Simulation summary

- Tl₂ZrO₃ in Pnma: r²SCAN density 7.77 g/cm³, cohesive energy of the solid 5.23 eV/atom
- G-phase Sc₆Ni₁₆Ge₇: r²SCAN density 7.40 g/cm³, E_hull (compound itself excluded from the hull) -24 meV atom⁻¹, cohesive energy of the solid 4.94 eV/atom, DOS at E_F 0.66 per eV per atom